First-principles data

We ran PBEsol on the (010) surface of Pb4SnS3Se2 (Cm) (8.4 Å film) and found that its surface energy γ is 0.33 J/m2. When the (11-20) surface of KTlI2 (R-3m) (12.3 Å film) is calculated with MACE-MPA-0 (machine-learned potential), the surface energy γ is 0.15 J/m2. When a (100)-oriented surface of ScNb2Si2 (P4/mbm) (slab thickness = 17.1 Å) is calculated with WC (remark: doubtful: it includes the strain energy of another functional's geometry), the surface energy γ is 2.73 J/m2. We ran PET-OMat-S (machine-learned potential) on a (110)-oriented surface of Ni4Cu5 (I4/mmm) (slab thickness = 10.5 Å) and found that its surface energy γ is 2.23 J/m2. When a (110)-oriented surface of Hf2Pt2GaBi (I-42d) (slab thickness = 4.5 Å) is calculated with r2SCAN, the surface energy γ is 1.60 J/m2. We ran HSE06 on a (11-20)-oriented surface of Ba2PtCu (R3m) (slab thickness = 8.9 Å) (remark: doubtful: it includes the strain energy of another functional's geometry) and found that its surface energy γ is 0.51 J/m2. We ran HSE06 on a (001)-oriented surface of V3Mo (Cmcm) (slab thickness = 8.6 Å) (remark: doubtful: it includes the strain energy of another functional's geometry) and found that its surface energy γ is 2.76 J/m2. Experimentally, GaAs (zinc-blende, F-43m) has a surface energy of 0.86 J/m² ((110) face). When a (100)-oriented surface of gallium(III) arsenide (GaAs) (P42/mnm) (slab thickness = 10.4 Å) is calculated with HSE06, the surface energy γ is 0.43 J/m2. We ran SevenNet-0 (machine-learned potential) on the (001) surface of Mg4CuGa (C2/c) (9.5 Å film) and found that its surface energy γ is 0.75 J/m2. We ran LDA on a (100)-oriented surface of In3PAs2 (Imm2) (slab thickness = 8.5 Å) (remark: doubtful: it includes the strain energy of another functional's geometry) and found that its surface energy γ is 0.67 J/m2. We ran MACE-MPA-0 (machine-learned potential) on a (101)-oriented surface of Ag3Cu2 (P4/nmm) (slab thickness = 11.2 Å) and found that its surface energy γ is 0.99 J/m2. When a (0001)-oriented surface of PdAu2Zn2 (R-3m) (slab thickness = 9.5 Å) is calculated with PET-OMat-S (machine-learned potential), the surface energy γ is 0.88 J/m2. We ran PBEsol on a (10-10)-oriented surface of Pt5Al (P-62m) (slab thickness = 16.6 Å) and found that its surface energy γ is 2.23 J/m2. When the (10-10) surface of CuAuO2 (P63/mmc) (10.3 Å film) is calculated with optPBE-vdW (remark: doubtful: it includes the strain energy of another functional's geometry), the surface energy γ is 0.27 J/m2. We ran SG4 on a (111)-oriented surface of Ti6Ga2O (Fm-3m) (slab thickness = 13.9 Å) (remark: doubtful: it includes the strain energy of another functional's geometry) and found that its surface energy γ is 2.46 J/m2. When a (010)-oriented surface of Sn2Te5 (C2/m) (slab thickness = 6.4 Å) is calculated with r2SCAN, the surface energy γ is 0.28 J/m2. When a (001)-oriented surface of SrPtIn (P213) (slab thickness = 3.5 Å) is calculated with LDA (remark: doubtful: it includes the strain energy of another functional's geometry), the surface energy γ is 0.92 J/m2. When a (010)-oriented surface of Ag2AuGaF6 (C2/m) (slab thickness = 17.1 Å) is calculated with PBEsol, the surface energy γ is 0.24 J/m2. We ran SevenNet-l3i5 (machine-learned potential) on the (11-20) surface of MoRhCo2 (P3m1) (4.0 Å film) and found that its surface energy γ is 2.32 J/m2. We ran HSE06 on a (11-20)-oriented surface of SrAgCu (P-6m2) (slab thickness = 8.9 Å) (remark: doubtful: it includes the strain energy of another functional's geometry) and found that its surface energy γ is 0.72 J/m2. When the (010) surface of TiIr5 (Cmmm) (11.6 Å film) is calculated with PET-OMAD-S (machine-learned potential), the surface energy γ is 2.71 J/m2. When the (11-20) surface of Cs2LiIrBr6 (P-3m1) (7.4 Å film) is calculated with HISS (remark: doubtful: it includes the strain energy of another functional's geometry), the surface energy γ is 0.13 J/m2. When a (010)-oriented surface of Y2CuAl3 (Cm) (slab thickness = 6.6 Å) is calculated with r²SCAN+SOC, the surface energy γ is 1.41 J/m2. We ran PBEsol on a (110)-oriented surface of RbKMnF6 (F-43m) (slab thickness = 8.8 Å) and found that its surface energy γ is 0.16 J/m2.